Simulation summary

When the recoil ejection of HfCl2 from the surface of rearranged form of bare monoclinic HfO2(001), then modified (added HCl: 5.7 per nm²) (kick along the outward normal to the group HfCl2 as a whole with ligands that it shared with its neighbours, which has 5 Hf-O and 1 Cl-Hf bonds to the surface and whose Hf lies 2.20 Å below the highest atom, 1.06 nm² cell at 0 K, one trajectory after a recoil of 10.75 eV, the departing fragment being the kicked atoms with any ligands that hung on them, less any that have broken away) is calculated with r2SCAN molecular dynamics (remark: may be off, as the trajectory didn't conserve energy well), the local magnetic moment of the ejected fragment (atomic spheres) at 19.3 fs is 0.00 μB, the local magnetic moment of the ejected fragment (atomic spheres) at 38.8 fs is 0.00 μB, the local magnetic moment of the ejected fragment (atomic spheres) at 62.8 fs is 0.00 μB, the local magnetic moment of the ejected fragment (atomic spheres) at 92.03 fs is 0.00 μB, the local magnetic moment of the ejected fragment (atomic spheres) at 130.54 fs is 0.00 μB and the local magnetic moment of the ejected fragment (atomic spheres) at 196.28 fs is 0.00 μB.
When the recoil ejection of SiCl2 from the surface of non-crystalline SiO2 with OH, rearranged, then with added HCl at an areal density of 4.1 nm⁻² (kick along the outward normal to the group SiCl2 as a whole, which has 2 Si-O bonds to the surface and whose Si lies 2.29 Å below the highest atom, 1.45 nm² cell at 0 K, one trajectory after a recoil of 24.4 eV, the departing fragment being the kicked atoms with any ligands that hung on them, less any that have broken away) is calculated with r2SCAN molecular dynamics (remark: a learned potential made the glass), the local magnetic moment of the ejected fragment (atomic spheres) at 76.45 fs is 0.31 μB, the local magnetic moment of the ejected fragment (atomic spheres) at 91.45 fs is 0.00 μB and the local magnetic moment of the ejected fragment (atomic spheres) at 107.95 fs is 0.00 μB.